LiV2F7 [P-1] by r²SCAN+rVV10 (remark: the magnetic order is undecided) -> largest atomic magnetic moment 1.55 μ_B, magnetisation μ0M 0.44 T, energy of the lowest non-ferromagnetic order relative to the ferromagnetic state 0.0 meV per magnetic atom
Na4GaS3 [I-4] by r²SCAN -> ΔHf -1.06 eV atom⁻¹
Mg-Ni-Ru-Sn compound Mg2NiRu3Sn2 [P-4m2] by r²SCAN (remark: the magnetic order is undecided) -> magnetic moment per atom 0.04 Bohr magnetons per atom
Ba3P4O13 [P-1] by GGA-PBE -> average volume per atom 16.9 Å³ per atom
V2Te2I [P3m1] by r²SCAN+rVV10 -> mass density 5.80 g cm⁻³, crystal binding energy relative to isolated atoms 3.80 eV atom⁻¹, DOS at EF 0.472 per eV per atom
CsKBi4 [P-6m2] by r²SCAN -> ΔHf -0.33 eV atom⁻¹
Cr3GeO6 [P312] by r²SCAN+U -> magnetic moment per atom 0.00 Bohr magnetons per atom
SOF4 [C2/c] by r²SCAN+rVV10 -> magnetic moment per atom 0.00 Bohr magnetons per atom
Ba2ScSbO6 [Fm-3m] by r²SCAN -> bulk modulus K 154 GPa
cesium cadmium antimonide (CsCd4Sb3) [R-3m] by HSE -> calculated Eg 0.00 eV
rubidium iron technetium oxide (RbFeTcO5) [C2/m] by r²SCAN+U -> calculated minimum direct band gap 0.12 eV
GeSi2O6 [I-42d] by GGA-PBE -> mass density 2.64 g cm⁻³, formation energy with respect to competing phases 14 meV/atom, crystal binding energy relative to isolated atoms 5.88 eV atom⁻¹